DFT results

DFT (PBE) gives BaPtO₂ (R3̄m) a mass density of 6.319 g cm⁻³, an average nearest-neighbor distance of 2.070 angstrom, a unit-cell parameter a of 4.450 angstrom, a unit-cell edge length c of 16.75 angstrom and a Ba-site bond length averaged over the 6 nearest neighbours of 2.737 angstrom.